## orthorhombic TaZr$_{2}$TlO$_{8}$ [No. 65]
r²SCAN results
electron DOS effective mass: 0.56 m_0
N$_{c}$ at 300 K: 1e+19 per cm³
energy offset of the second conduction band from the first: 1.98 eV
effective mass (holes): 2.3 m_0
density of states effective mass of holes: 2.2 m_0
effective density of states in the valence band at 300 K: 8.1e+19 per cm³

## triclinic C$_{22}$H$_{18}$F$_{4}$I$_{2}$N$_{2}$S$_{2}$ [No. 2]
r2SCAN+rVV10 results
electron DOS effective mass: 5.0 m_0
N$_{c}$ at 300 K: 2.8e+20 per cm³
energy offset of the second conduction band from the first: 0.26 eV
effective mass (holes): 3.7 m_0
density of states effective mass of holes: 6.0 m_0
effective density of states in the valence band at 300 K: 3.7e+20 per cm³

## cubic GdKFr$_{2}$Br$_{6}$ [No. 225]
r2SCAN+rVV10 results
electron DOS effective mass: 24 m_0
N$_{c}$ at 300 K: 2.9e+21 per cm³
spacing of the two lowest conduction bands in the spin channel of the CBM: 0.05 eV
exchange splitting between the conduction band minima of the two spin channels: 0.92 eV
effective mass (holes): 2.4 m_0
density of states effective mass of holes: 8.2 m_0

## Na3Tl(PO4)2 [C2/m]
r²SCAN results
electron DOS effective mass: 0.80 m_0
N$_{c}$ at 300 K: 1.8e+19 per cm³
energy offset of the second conduction band from the first: 4.24 eV
effective mass (holes): 2.3 m_0
density of states effective mass of holes: 2.4 m_0
effective density of states in the valence band at 300 K: 9.5e+19 per cm³

## monoclinic YDyNa$_{2}$S$_{4}$ [No. 10]
r²SCAN results
electron DOS effective mass: 1.3 m_0
N$_{c}$ at 300 K: 3.6e+19 per cm³
energy offset of the second conduction band from the first: 0.01 eV
effective mass (holes): 1.1 m_0
density of states effective mass of holes: 2.1 m_0
effective density of states in the valence band at 300 K: 7.9e+19 per cm³

## YCuF6 [R-3]
r²SCAN results
electron DOS effective mass: 34 m_0
N$_{c}$ at 300 K: 5e+21 per cm³
spacing of the two lowest conduction bands in the spin channel of the CBM: 0.00 eV
effective mass (holes): 22 m_0
density of states effective mass of holes: 19 m_0
effective density of states in the valence band at 300 K: 2.1e+21 per cm³

## triclinic Ca$_{3}$BaSi$_{10}$O$_{6}$N$_{12}$ [No. 1]
r²SCAN results
electron DOS effective mass: 1.1 m_0
N$_{c}$ at 300 K: 2.8e+19 per cm³
energy offset of the second conduction band from the first: 1.12 eV
effective mass (holes): 2.2 m_0
density of states effective mass of holes: 3.3 m_0
effective density of states in the valence band at 300 K: 1.5e+20 per cm³

## orthorhombic HF [No. 63]
r2SCAN+rVV10 results
electron DOS effective mass: 0.59 m_0
N$_{c}$ at 300 K: 1.1e+19 per cm³
energy offset of the second conduction band from the first: 3.35 eV
effective mass (holes): 2.7 m_0
density of states effective mass of holes: 7.4 m_0
effective density of states in the valence band at 300 K: 5.1e+20 per cm³

## triclinic IrLi$_{4}$O$_{5}$ [No. 2]
r²SCAN results
electron DOS effective mass: 13 m_0
N$_{c}$ at 300 K: 1.2e+21 per cm³
spacing of the two lowest conduction bands in the spin channel of the CBM: 0.00 eV
effective mass (holes): 11 m_0
density of states effective mass of holes: 7.7 m_0
effective density of states in the valence band at 300 K: 5.3e+20 per cm³

## gamma-BeNa$_{2}$F$_{4}$
r²SCAN results
electron DOS effective mass: 0.64 m_0
N$_{c}$ at 300 K: 1.3e+19 per cm³
energy offset of the second conduction band from the first: 1.01 eV
effective mass (holes): 16 m_0
density of states effective mass of holes: 15 m_0
effective density of states in the valence band at 300 K: 1.5e+21 per cm³

## VFeO$_{4}$-II
r2SCAN+U results
electron DOS effective mass: 4.3 m_0
N$_{c}$ at 300 K: 2.3e+20 per cm³
spacing of the two lowest conduction bands in the spin channel of the CBM: 0.00 eV
effective mass (holes): 2.1 m_0
density of states effective mass of holes: 2.1 m_0
effective density of states in the valence band at 300 K: 7.7e+19 per cm³

## tetragonal BeZn$_{2}$MgO$_{4}$ [No. 121]
r²SCAN results
electron DOS effective mass: 0.33 m_0
N$_{c}$ at 300 K: 4.7e+18 per cm³
energy offset of the second conduction band from the first: 3.61 eV
effective mass (holes): 2.1 m_0
density of states effective mass of holes: 3.5 m_0
effective density of states in the valence band at 300 K: 1.6e+20 per cm³

## orthorhombic NpYTl$_{2}$O$_{8}$ [No. 65]
r²SCAN results
electron DOS effective mass: 33 m_0
N$_{c}$ at 300 K: 4.7e+21 per cm³
energy offset of the second conduction band from the first: 0.32 eV
effective mass (holes): 1.0 m_0
density of states effective mass of holes: 4.1 m_0
effective density of states in the valence band at 300 K: 2.1e+20 per cm³

## monoclinic Sc$_{2}$YK$_{3}$Se$_{6}$ [No. 12]
r2SCAN+rVV10 results
electron DOS effective mass: 1.7 m_0
N$_{c}$ at 300 K: 5.4e+19 per cm³
energy offset of the second conduction band from the first: 0.22 eV
effective mass (holes): 0.65 m_0
density of states effective mass of holes: 1.3 m_0
effective density of states in the valence band at 300 K: 3.6e+19 per cm³

## cubic Sn$_{12}$SrNa$_{10}$ [No. 217]
r²SCAN results
electron DOS effective mass: 2.4 m_0
N$_{c}$ at 300 K: 9.1e+19 per cm³
energy offset of the second conduction band from the first: 0.25 eV
effective mass (holes): 1.1 m_0
density of states effective mass of holes: 4.6 m_0
effective density of states in the valence band at 300 K: 2.5e+20 per cm³

## RbTl2ReF8 [P2/m]
r²SCAN results
electron DOS effective mass: 15 m_0
N$_{c}$ at 300 K: 1.4e+21 per cm³
spacing of the two lowest conduction bands in the spin channel of the CBM: 0.82 eV
density of states effective mass of holes: 21 m_0
effective density of states in the valence band at 300 K: 2.4e+21 per cm³
energy offset ΔE to the next same-spin valence band: 0.13 eV

## trigonal CuLuS$_{2}$ [No. 156]
r²SCAN results
electron DOS effective mass: 2.2 m_0
N$_{c}$ at 300 K: 8.3e+19 per cm³
energy offset of the second conduction band from the first: 1.99 eV
effective mass (holes): 0.72 m_0
density of states effective mass of holes: 1.2 m_0
effective density of states in the valence band at 300 K: 3.5e+19 per cm³

## tetragonal In$_{2}$Ir$_{4}$CaGe$_{4}$ [No. 121]
r²SCAN results
electron DOS effective mass: 2.8 m_0
N$_{c}$ at 300 K: 1.2e+20 per cm³
energy offset of the second conduction band from the first: 0.00 eV
effective mass (holes): 0.32 m_0
density of states effective mass of holes: 0.52 m_0
effective density of states in the valence band at 300 K: 9.5e+18 per cm³

## tetragonal Ca$_{2}$Sr$_{2}$Sb$_{2}$O [No. 139]
r2SCAN+rVV10 results
electron DOS effective mass: 0.29 m_0
N$_{c}$ at 300 K: 4e+18 per cm³
energy offset of the second conduction band from the first: 0.88 eV
effective mass (holes): 0.39 m_0
density of states effective mass of holes: 1.0 m_0
effective density of states in the valence band at 300 K: 2.5e+19 per cm³

## monoclinic K$_{2}$Co(CO$_{3}$)$_{2}$·4H$_{2}$O [No. 14]
r2SCAN+U+rVV10 results
electron DOS effective mass: 19 m_0
N$_{c}$ at 300 K: 2.1e+21 per cm³
spacing of the two lowest conduction bands in the spin channel of the CBM: 0.00 eV
exchange splitting between the conduction band minima of the two spin channels: 1.01 eV
effective mass (holes): 22 m_0
density of states effective mass of holes: 12 m_0

## monoclinic Rb$_{5}$N$_{2}$I$_{4}$ [No. 10]
r2SCAN+rVV10 results
electron DOS effective mass: 2.7 m_0
N$_{c}$ at 300 K: 1.1e+20 per cm³
spacing of the two lowest conduction bands in the spin channel of the CBM: 0.95 eV
exchange splitting between the conduction band minima of the two spin channels: 0.24 eV
effective mass (holes): 28 m_0
density of states effective mass of holes: 9.8 m_0

## KMnScS3 [Cmcm]
r²SCAN results
electron DOS effective mass: 3.7 m_0
N$_{c}$ at 300 K: 1.8e+20 per cm³
spacing of the two lowest conduction bands in the spin channel of the CBM: 0.08 eV
effective mass (holes): 3.3 m_0
density of states effective mass of holes: 7.6 m_0
effective density of states in the valence band at 300 K: 5.2e+20 per cm³

## CsAg2Sc3Se6 [C2/m]
r2SCAN+rVV10 results
electron DOS effective mass: 1.6 m_0
N$_{c}$ at 300 K: 5.3e+19 per cm³
energy offset of the second conduction band from the first: 0.35 eV
effective mass (holes): 0.54 m_0
density of states effective mass of holes: 0.74 m_0
effective density of states in the valence band at 300 K: 1.6e+19 per cm³

## tetragonal NpNaCs$_{2}$Cl$_{6}$ [No. 87]
r2SCAN+rVV10 results
electron DOS effective mass: 16 m_0
N$_{c}$ at 300 K: 1.7e+21 per cm³
spacing of the two lowest conduction bands in the spin channel of the CBM: 0.09 eV
exchange splitting between the conduction band minima of the two spin channels: 0.76 eV
effective mass (holes): 31 m_0
density of states effective mass of holes: 12 m_0